RPBE//rev-vdW-DF2 predicts that *W(OH)F4 → *WF4 + *OH on the Si-terminated (112) facet of tetragonal-phase WSi2 has a forward barrier Ea,fwd, referenced to the adsorbed reactant of 0.12 eV.

r2SCAN+rVV10//rev-vdW-DF2 predicts that the reaction Ti(CH3CH(CH3)O)3* → Ti(CH3CH(CH3)O)2* + CH3CH(CH3)O* on N/Ti-terminated TiN(100) (remark: the same calculation in rev-vdW-DF2 missed its lab check) has a forward barrier Ea,fwd, referenced to the adsorbed reactant of 1.27 eV.

RPBE//rev-vdW-DF2 gives the reaction Al(CH3)* → Al* + CH3* on Al/Sc-terminated Al3Sc(111) (remark: a stray imaginary mode, so a lower structure may lie near) a forward barrier Ea,fwd, referenced to the adsorbed reactant of 1.39 eV.

rev-vdW-DF2 gives the dissociation of adsorbed CCHCHCHC(C)CHC into adsorbed CCHC(C)CHCCHC and H on Ru(10-11) (remark: this method missed its lab check) a forward barrier Ea,fwd, referenced to the adsorbed reactant of 0.83 eV.

rev-vdW-DF2 predicts that the reaction MoCp(CO)2(NO)* → Mo(CO)2(NO)* + (Cp)* on Mo(110) (remark: this method missed its lab check; it probably has a faster way to split; DFT didn't follow the whole path) has a forward barrier Ea,fwd, referenced to the adsorbed reactant of 2.74 eV and an energy of the activated complex relative to the reactant in the gas phase of -3.40 eV.

RPBE//rev-vdW-DF2 gives the reaction SiClF3* → SiF3* + Cl* on Si-terminated MnP-type RhSi(011) (axes b < a < c) (remark: the reactant is unbound in this method, so this means little) a forward barrier Ea,fwd, referenced to the adsorbed reactant of 1.00 eV.

r2SCAN+rVV10//rev-vdW-DF2 predicts that SiClN(CH3)2* → N(CH3)2* + SiCl* on the Si-terminated ZrSi2(021) surface (c < a < b) (remark: the same calculation in rev-vdW-DF2 missed its lab check) has a forward barrier Ea,fwd, referenced to the adsorbed reactant of 0.48 eV.

RPBE//rev-vdW-DF2 predicts that the reaction BH2OC(CF3)(CHC(CF3)(O))* → hfac* + BH2* on Ir(211) (hfac: hexafluoroacetylacetonate) (remark: a bond is so stretched that an adsorbate may be little more than its pieces; a lower path, on which other bonds change too, may exist; the barrier may be far too high, as the path may not begin at the reactant's lowest pose; further bonds break past the saddle) has a forward barrier Ea,fwd, referenced to the adsorbed reactant of 0.77 eV.

RPBE//rev-vdW-DF2 predicts that the reaction Mo(NH3)(CO)3* → Mo(NH3)(CO)2* + CO* on Mo/N-terminated β-Mo2N(001) (remark: only an estimate, as no saddle converged) has a forward barrier Ea,fwd, referenced to the adsorbed reactant of 0.28 eV.

rev-vdW-DF2 gives Al(CH3CH(CH2)CH3)F* → Al(CH3CH(CH2)CH3)* + F* on Al-terminated Al3Ta(110) (remark: this method missed its lab check; the top lies below the separated reactants or products) a forward barrier Ea,fwd, referenced to the adsorbed reactant of 0.60 eV.

RPBE//rev-vdW-DF2 predicts that loss of one I atom from adsorbed AlFI2 to the surface, forming AlFI* and I*, on Al-terminated Al3Ti(110) has a forward barrier Ea,fwd, referenced to the adsorbed reactant of 0.16 eV and an energy of the activated complex relative to the reactant in the gas phase of -1.33 eV.

r2SCAN+rVV10//rev-vdW-DF2 predicts that the CoCl(a) → Co(a) + Cl(a) dissociation step on the Si-terminated CoSi2(111) facet (remark: the same calculation in rev-vdW-DF2 missed its lab check) has a forward barrier Ea,fwd, referenced to the adsorbed reactant of 0.17 eV.

optB88-vdW//rev-vdW-DF2 gives C-H bond scission in adsorbed CH to give C* + H* on Hf/N-terminated HfN(100) (remark: the same calculation in rev-vdW-DF2 missed its lab check; the program warned about an electronic state) a forward barrier Ea,fwd, referenced to the adsorbed reactant of 1.20 eV.

optB88-vdW//rev-vdW-DF2 gives the reaction BHOC(CH3)(CHC(CH3)(O))* → BOC(CH3)(CHC(CH3)(O))* + H* on Rh(211) (remark: the same calculation in rev-vdW-DF2 missed its lab check; a bond is so stretched that an adsorbate may be little more than its pieces) a forward barrier Ea,fwd, referenced to the adsorbed reactant of 0.00 eV.

RPBE//rev-vdW-DF2 gives the reaction Ir(EtCp)* → Ir* + (EtCp)* on Si-terminated IrSi(011) (axes b < a < c) (remark: DFT didn't follow the whole path) a forward barrier Ea,fwd, referenced to the adsorbed reactant of 2.88 eV.

optB88-vdW//rev-vdW-DF2 gives the reaction SiCl2F2* → SiCl2F* + F* on Si-terminated NbSi2(10-12) (remark: the same calculation in rev-vdW-DF2 missed its lab check) a forward barrier Ea,fwd, referenced to the adsorbed reactant of 0.90 eV and an energy of the activated complex relative to the reactant in the gas phase of 0.48 eV.

r2SCAN+rVV10//rev-vdW-DF2 gives the elementary step Ta(NH3)I2(ad) → TaI2(ad) + NH3(ad) on ε-TaN(10-11) terminated by N atoms (remark: the same calculation in rev-vdW-DF2 missed its lab check) a forward barrier Ea,fwd, referenced to the adsorbed reactant of 1.28 eV.

rev-vdW-DF2 predicts that the reaction Ni(dmap)2* → Ni(dmap)* + dmap* on Al/Ni-terminated NiAl(110) (dmap: 1-dimethylamino-2-propoxide) (remark: this method missed its lab check; the barrier may be far too high, as the path may not begin at the reactant's lowest pose; DFT didn't follow the whole path) has a forward barrier Ea,fwd, referenced to the adsorbed reactant of 0.73 eV and an energy of the activated complex relative to the reactant in the gas phase of -1.29 eV.

r2SCAN+rVV10//rev-vdW-DF2 gives the reaction CCC* → C2* + C* on Al-terminated RuAl(100) (remark: the same calculation in rev-vdW-DF2 missed its lab check) a forward barrier Ea,fwd, referenced to the adsorbed reactant of 1.28 eV.

r2SCAN+rVV10//rev-vdW-DF2 predicts that dissociation of adsorbed cyclo[C(O)CH2CHCHCHCH2CH2CH] into cyclo[C(O)CH2CHCHCHCHCH2CH]* and H* on Cu(111) (remark: the same calculation in rev-vdW-DF2 missed its lab check) has a forward barrier Ea,fwd, referenced to the adsorbed reactant of 0.75 eV.

rev-vdW-DF2 predicts that HCO* → CO* + H* on the Al-terminated θ-CuAl2(001) surface (remark: this method missed its lab check) has a forward barrier Ea,fwd, referenced to the adsorbed reactant of 1.61 eV.

RPBE//rev-vdW-DF2 gives dissociation of adsorbed AlH3(N(CH3)3) into adsorbed AlH2(N(CH3)3) and an adsorbed H atom on the Al/Ir-terminated (110) surface of IrAl (remark: it probably has a faster way to split) a forward barrier Ea,fwd, referenced to the adsorbed reactant of 0.15 eV and an energy of the activated complex relative to the reactant in the gas phase of -2.60 eV.

optB88-vdW//rev-vdW-DF2 predicts that the reaction cyclo[CH(SiCl2)CHCHCHCH]* → (Cp)* + SiCl2* on Si-terminated C54-TiSi2(111) (remark: the same calculation in rev-vdW-DF2 missed its lab check) has a forward barrier Ea,fwd, referenced to the adsorbed reactant of 0.38 eV.

optB88-vdW//rev-vdW-DF2 gives the surface reaction AlH(CH3)_ads → Al(CH3)_ads + H_ads on RhAl(110), Al/Rh termination (remark: the same calculation in rev-vdW-DF2 missed its lab check; a bond is so stretched that an adsorbate may be little more than its pieces) a forward barrier Ea,fwd, referenced to the adsorbed reactant of 0.04 eV.

r2SCAN+rVV10//rev-vdW-DF2 gives the reaction Ru(dmbd)(CO)2* → Ru(CO)2* + dmbd* on Ru/Si-terminated CsCl-type RuSi(110) (dmbd: 2,3-dimethylbutadiene) (remark: the same calculation in rev-vdW-DF2 missed its lab check; the saddle has no imaginary mode on a rigid slab) a forward barrier Ea,fwd, referenced to the adsorbed reactant of 1.15 eV.

rev-vdW-DF2 predicts that loss of one N atom from adsorbed CCN to the surface, forming C2* and N*, on Si-terminated Mo3Si(110) (remark: this method missed its lab check) has a forward barrier Ea,fwd, referenced to the adsorbed reactant of 1.01 eV.

RPBE//rev-vdW-DF2 gives the reaction SiCl4* → SiCl3* + Cl* on Si-terminated PtSi(011) (axes b < a < c) precovered with 15.8 Si per nm² (1.58 nm² cell) (remark: the search may have missed a lower arrangement of the layer; the reactant is unbound in this method, so this means little) a forward barrier Ea,fwd, referenced to the adsorbed reactant of 0.94 eV.

rev-vdW-DF2 predicts that CH3NH2* → CH3* + NH2* on the Si-terminated TiSi(210) surface (b < c < a) (remark: this method missed its lab check) has a forward barrier Ea,fwd, referenced to the adsorbed reactant of 2.09 eV and an energy of the activated complex relative to the reactant in the gas phase of 0.71 eV.

optB88-vdW//rev-vdW-DF2 predicts that the Mo(OH)* ⟶ Mo* + OH* dissociation on the Si-terminated (110) facet of Mo5Si3 (remark: the same calculation in rev-vdW-DF2 missed its lab check; an earlier saddle may be higher) has a forward barrier Ea,fwd, referenced to the adsorbed reactant of 0.92 eV.

optB88-vdW//rev-vdW-DF2 gives the reaction cyclo[CH2CH2CH2CH2CH]* → cyclo[CH2CH2CH2CHCH]* + H* on Al-terminated γ-TiAl(110) (remark: the same calculation in rev-vdW-DF2 missed its lab check) a forward barrier Ea,fwd, referenced to the adsorbed reactant of 0.88 eV.

RPBE//rev-vdW-DF2 predicts that the reaction NiO(dmap)* → Ni(dmap)* + O* on Ni(111) (dmap: 1-dimethylamino-2-propoxide) has a forward barrier Ea,fwd, referenced to the adsorbed reactant of 0.22 eV.

RPBE//rev-vdW-DF2 predicts that the dissociation of adsorbed CH3N into adsorbed CH3 and N on W(110) has a forward barrier Ea,fwd, referenced to the adsorbed reactant of 1.63 eV.